First-principles data

LAK gives a free-standing 2D crystal of As1 I3 an E_vac − E_CBM of 3.92 eV.